First-principles data

* monoclinic NiZrHfP in P2₁/m, no. 11: DFT-PBE formation enthalpy -1.00 eV atom⁻¹
* C14 SrMg2 in P63/mmc, (10-10) surface, 5.6 Å film: DFT-PBE mean nearest-neighbour distance 3.271 Å, slab thickness between the outermost nuclei 3.924 Å, closest atom–atom distance 3.077 Å
* orthorhombic TiVSi₂ in Cmmm, no. 65, (010) face, slab thickness = 4.2 Å: DFT (LDA) (remark: doubtful: it includes the strain energy of another functional's geometry) surface energy 1.54 J m⁻²
* orthorhombic ordered W₀.₂₅Mo₀.₇₅S₂ in Pmm2, no. 25, neutral S vacancy (VS) (site 3 of 4), 24 atoms per supercell, pure elements as reference: r2SCAN+rVV10 (remark: doubtful: it includes the strain energy of another functional's geometry) E_f 3.43 eV
* Ba2Sr3Ta2Nb2O15 in P3m1: DFT-PBEsol (remark: doubtful: the cell and its end members may not have kept one structure) enthalpy of mixing ΔH_mix from the P3̄m1 end members Ba₅Ta₂Nb₂O₁₅ and Sr₅Ta₂Nb₂O₁₅ 3.176 meV per atom
* monoclinic ordered Sn₀.₅Ge₀.₅Se in P2₁/m, no. 11, sheet, 1-layer: HSE06@PBE calculated band gap E_g 1.48 eV
* trigonal Sn₃S₄Se₂ in P3̄m1, no. 164, Al on the Sn site (AlSn) (next to 6 S), 1 of 12 replaced: PBE+D3(BJ) cell length a 3.720 Å, c 17.18 Å, average distance from the dopant site to its 6 nearest neighbors 2.479 Å, volume change per atom -3.419 %
* PtSnSeS₃, sheet: WC (remark: doubtful: it includes the strain energy of another functional's geometry) mixing enthalpy ΔH_mix with respect to SnPtSe₄ and SnPtS₄ in the same 2D structure 3.011 meV per atom
* BaScO2I in Cmcm, (100) surface, 6.0 Å film: HSEsol ionisation energy 6.99 eV
* Ti3CuAl2 in P2/m, (001) surface, 13.6 Å film: DFT-PBE surface energy 1.74 J m⁻²
* orthorhombic Cd₃Au₂Ni₃ in Pmmm, no. 47, neutral Cd vacancy (VCd) (next to 4 Au, 4 Cd and 4 Ni), 32-atom supercell: r2SCAN+rVV10 near-Fermi-level density of states (DOS, window half-width ≈ 0.4 eV) 0.631 states/eV per atom
* orthorhombic VTa₂ in Fmmm, no. 69, (001) face, slab thickness = 19.9 Å: DFT-PBE (remark: doubtful: it includes the strain energy of another functional's geometry) surface energy 2.21 J m⁻²